Within PBEsol on HSE06 geometries, iron at the gallium position neighboring germanium at the gallium position in wurtzite GaN (charge +1, spin 5/2, about Cs symmetry, nucleus: N with 1 Ge at 1.88 Å, 2 Ga at 1.98 Å and 1 Fe at 2.01 Å, 2.01 Å from the atom with the most spin) is found to have a ¹⁴N Fermi contact hyperfine constant of 4.27 MHz, a ¹⁴N anisotropic hyperfine constant b (A∥ = a + 2b) of 1.02 MHz, a ¹⁴N quadrupole coupling constant e²qQ/h of 1.34 MHz and a spin density integrated over the atom's Voronoi cell of 0.165 electrons.
Within r2SCAN on HSE06 geometries, yttrium at the aluminum position neighboring zirconium at the aluminum position in α-Al<sub>2</sub>O<sub>3</sub> (R-3c) (charge -1, spin 1, about C1 symmetry, nucleus: O with 2 Al at 1.73 to 1.81 Å, 1 Y at 2.10 Å and 1 Zr at 2.14 Å, 2.14 Å from the atom with the most spin) (remark: in a test radical the isotropic part was over 25% off the all-electron value) is found to have a Fermi contact hyperfine coupling a<sub>iso</sub> of ¹⁷O of -0.34 MHz and an anisotropic ¹⁷O hyperfine coupling constant b (A∥ = a + 2b) of 1.53 MHz.
the reaction BH3* + Cl* → BH2* + HCl* on Rh(211) precovered with 5.6 Cl per nm² (1.07 nm² cell) was studied in rev-vdW-DF2 (remark: the layer rearranges into a higher form than its reference, and a lower one may exist), where its d(B–H) at the transition state for the bond being cleaved equals 2.29 Å, its r(H···Cl) of the newly forming bond in the transition structure equals 1.39 Å, its ν<sub>imag</sub> of the transition state (magnitude, slab frozen) equals 102 cm-1, its net adsorbate charge at the transition state from Bader analysis equals 0.15 e and its ΔE<sub>ZPE</sub>‡ for the forward reaction equals -0.02 eV.
An ordered monolayer of the aminosilane C14H16F17NSi (O-H* + R-SiMe2(NMe2) → O-SiMe2R* + HNMe2, R = 1H,1H,2H,2H-perfluorodecyl) on hydroxylated wurtzite ZnO(0001), with 5.6 bridging OH per nm² (packing density 2.22 molecules/nm², 2 per supercell) was studied in rev-vdW-DF2 (remark: not checked against measurements; the polar slab has an unscreened field), where its reaction energy per molecule relative to the uncoated surface and gas-phase molecules (negative = favorable) equals -1.43 eV and its grafting energy per unit area from the vapour onto the ungrafted surface (negative = favourable) equals -3.2 eV/nm².
Lithium at the zinc position neighboring interstitial fluorine in InGaZnO<sub>4</sub> (indium gallium zinc oxide) (P2/m) (ordered cations, spin moment of 4 μB in the +2 charge state and 3 μB in the +1 charge state) was studied in HSE06 (remark: the same atoms are lower as another defect; such values missed their lab check), where its energy of the effective phonon mode at charge +2, 1D configuration coordinate for the +2/+1 transition equals 24 meV, its structural relaxation energy of the q = +1 state from the atomic positions of the q = +2 state equals 1.28 eV, its Huang–Rhys factor S for relaxation in charge state +1 from the geometry of charge state +2 equals 35 and its energy of the effective phonon mode at charge +1, 1D configuration coordinate for the +2/+1 transition equals 32 meV.
Within PBEsol ΔSCF on HSE06 geometries, an O atom (bonded to 2 Si at 1.58 to 1.59 Å with an angle of 161°; 4.7 Å from the defect's centre; 4.9 Å into the amorphous SiO2 from the interface) at an O vacancy (charge 0; 2.0 Å into the amorphous SiO2 from the interface) in a stack of heterostructure of SiO<sub>2</sub> on 4H-SiC with (11-20) substrate orientation (remark: atoms' shifts narrowly missed their lab check; one small model of the interface) is found to have a core-level shift (CLS) of O 1s from its mean binding energy inside the pristine (defect-free) amorphous SiO<sub>2</sub> of -0.03 eV, an O 1s core-level shift in the initial-state approximation, relative to the average for atoms inside the amorphous SiO<sub>2</sub> in the absence of the defect of -0.09 eV and a ΔBE(O 1s), final-state component, w.r.t. avg. BE inside defect-free a-SiO<sub>2</sub> of 0.06 eV.
Within DD-r2SCAN, platinum at the silicon position in zinc-blende CSi (total magnetic moment 0 μB for q = +2 and 1 μB for q = +1) (remark: the same atoms are lower as another defect; the carrier changes its orbital on the way; from an extrapolated curve; such barriers missed their lab check, and real ones can be far lower) is found to have a classical thermal barrier for electron capture from the 1D configuration-coordinate model, starting charge state +2 of 1.95 eV.
Within RPBE//r2SCAN+rVV10, the reaction Se (adatom) + Si (top layer) → Se (top layer) + Si (adatom) (an adatom's exchange into the top layer) on clean Si0.5Ge0.5(001)-2×1, strained to the lattice of Si (−2.0%) (2.36 nm² cell) (remark: not checked against measurements; one random arrangement of the alloy) is found to have an activation energy E<sub>a</sub> of 1.64 eV and a reverse barrier of 1.25 eV.
Within r2SCAN+rVV10, ZrCp(NMe2)3 adsorbed on hydroxylated rutile SnO2(110), with 4.7 terminal OH and 4.7 bridging OH per nm² (associative (non-dissociative) adsorption at 0.78 nm⁻²) (remark: the gap nearly closes, so it's sensitive to the cell and method; at best metastable, as a reacted form is lower in r2SCAN+rVV10) is found to have a Bader charge on the adsorbate (net, positive for electron loss) of 0.10 e and a change in vacuum level on adsorption of -0.54 eV.
The reaction Si-O + HBr → Si-Br + H-O of one molecule with one Si-O bond in a-La<sub>2</sub>Si<sub>2</sub>O<sub>7</sub> (one site chosen for a low-lying TS, d(Si–O) = 1.66 Å, ∠Si–O–Si = 123°, 4 O on the attacked Si, 2 Si on the leaving O) was studied in r2SCAN+rVV10 (remark: barely checked against measurements; a learned potential made the glass; other bonds change too; probably about 0.2 eV too low, to judge by coupled cluster on molecules; the search is unsure in glasses with a metal; the highest of 2 saddles), where its barrier height ΔE‡ relative to the infinitely separated molecule and glass equals 1.22 eV.
Nitrogen at the oxygen position in ordered Hf<sub>0.5</sub>Zr<sub>0.5</sub>O<sub>2</sub> (Pc) (on the O sublattice with 2 Hf and 1 Zr neighbours, average bond length 2.11 Å, total magnetization 1 μB for q = +2 and 0 μB for q = +1, in a metastable structure at q = +2) was studied in HISS (remark: such values missed their lab check), where its FWHM at 0 K of the luminescence from electron capture by a centre of charge +2 equals 0.59 eV.
Nitrogen at the oxygen position neighboring interstitial hydrogen in alpha-quartz GeO<sub>2</sub> (P3<sub>1</sub>21) (q = +1, point group C1) was studied in r2SCAN, where its H...O separation between the hydrogen of the defect and the closest acceptor it points towards equals 2.143 Å, its N-H bond distance at the defect site equals 1.036 Å and its total spin magnetic moment equals 1 Bohr magnetons.
Al(C2H5)(MeCp) adsorbed on Al-terminated D023-ZrAl3(110) was studied in RPBE//rev-vdW-DF2 (remark: the same calculation in rev-vdW-DF2 missed its lab check; some starts fell apart, so it may be short-lived), where its formation energy E<sub>f</sub> with respect to solid aluminum and gaseous CH<sub>4</sub> and H<sub>2</sub> equals 8.57 eV.
Mg on In's site next to Sn on In's site in zinc-blende InP (F-43m) (charge 0) was studied in r2SCAN, where its Bader charge of one P atom 1.4 Å from the defect center equals -1.02 e, its 2-atom average QTAIM charge for the lower-valued of 2 kinds of P site 3.3 Å from the defect centre equals -1.05 e, its average Bader charge of 2 P atoms 3.3 Å from the defect center (higher-valued of 2 types at that distance) equals -0.83 e, its q<sub>Bader</sub>(In) averaged over 4 atoms 3.6 Å from the defect center equals 0.82 e, its Bader charge of one P atom 4.4 Å from the defect center (lower value of the 2 types at that distance) equals -1.05 e and its P QTAIM charge (single atom, 4.4 Å from the defect centre, higher-valued of 2 site types there) equals -0.82 e.
H<sub>2</sub>(ads) on Ir(211) (2.2 CH3C5H4/nm² preadsorbed) (slab area 1.82 × 10⁻¹⁴ cm² per cell) was studied in rev-vdW-DF2 (remark: this method missed its lab check on clean surfaces; it may split as it lands), where its energy of adsorption (negative = exothermic) equals -0.12 eV.
Aluminum at the hafnium position neighboring interstitial hydrogen in HfO<sub>2</sub> (hafnium oxide) (Pca2<sub>1</sub>) (charge -1, spin 1/2, about C1 symmetry, nucleus: Hf with 7 O at 2.04 to 2.26 Å, 3.22 Å from the atom with the most spin) was studied in r2SCAN on HSE06 geometries (remark: this charge is never the stable one; the electron may be partly the host's own), where its spin density integrated over the atom's Voronoi cell equals 0.214 electrons.